Compound  Theory  Remark  Result
cubic GaAs (100)/tetragonal PbTiO₃ (100)  r2SCAN+rVV10  -  ideal work of separation (W_sep) 1.21 J m⁻²; shortest film–substrate distance 1.88 Å; potential step due to the interface dipole 0.58 eV
chalcopyrite MgGeP₂ (100)/tetragonal Si₃Ge (110) [diamond structure (100)] junction, lattice match 2  HSE06  not checked against measurements  band offset VBM(MgGeP₂) − VBM(Si₃Ge) -0.58 eV; band offset CBM(MgGeP₂) − CBM(Si₃Ge) 0.66 eV
cubic CdS (110)/tetragonal AlInP₂ (100) [zincblende (110)] junction, lattice match 3  r2SCAN+rVV10 with HSE06 band edges  this method missed its lab check  band offset VBM(CdS) − VBM(AlInP₂) -0.90 eV; band offset CBM(CdS) − CBM(AlInP₂) -0.98 eV
tetragonal TiGa₃ (101)/trigonal Te (10-10)  r2SCAN+rVV10  -  shortest film–substrate distance 2.50 Å; potential step due to the interface dipole 0.05 eV
Ni (001)–PtSi (111) (MnP structure) interface  r2SCAN+rVV10  this method failed its lab check  separation work 3.69 J m⁻²; adhesion energy Wad (capped at twice the metal's surface energy) 3.69 J m⁻²; angle of contact 75 deg
orthorhombic La₄O₄Se₃ (100)/rock-salt LiI (100)  r2SCAN+rVV10  -  ideal work of separation (W_sep) 0.56 J m⁻²; shortest film–substrate distance 1.86 Å; potential step due to the interface dipole -0.32 eV
tetragonal Ba₂TiSi₂O₈ (100)/trigonal Er₂O₂Se (0001)  r2SCAN+rVV10  -  ideal work of separation (W_sep) 0.93 J m⁻²; shortest film–substrate distance 1.66 Å; potential step due to the interface dipole -0.63 eV
crystalline Y in contact with a-Al₂O₃, with 2 O/nm² at the interface  r2SCAN  a learned potential made the glass  separated-electrode WF 3.137 eV; W_sep (unrelaxed) 4.592 J m⁻²
V5Si3 on Si(110), with segregated Ga  r2SCAN  -  interfacial energy γ 1.57 J m⁻²
AlAs0.4375Sb0.5625/GaAs0.1875Sb0.8125 on InP(001)  HSE06+SOC  -  band offset CBM(GaAs₀.₁₈₇₅Sb₀.₈₁₂₅) − CBM(AlAs₀.₄₃₇₅Sb₀.₅₆₂₅) -0.155 eV; band offset VBM(AlAs₀.₄₃₇₅Sb₀.₅₆₂₅) − VBM(GaAs₀.₁₈₇₅Sb₀.₈₁₂₅) -0.695 eV; calculated band gap of AlAs₀.₄₃₇₅Sb₀.₅₆₂₅ 1.480 eV; calculated band gap of GaAs₀.₁₈₇₅Sb₀.₈₁₂₅ 0.630 eV
P4/mmm TiAl(101) on P63/mmc MoTe2(0001)  r2SCAN+rVV10  -  shortest film–substrate distance 2.77 Å; potential step due to the interface dipole 0.20 eV
interface between Nb₆C₅ and AlGaSb₂ (001)  r2SCAN  -  interfacial energy γ 1.33 J m⁻²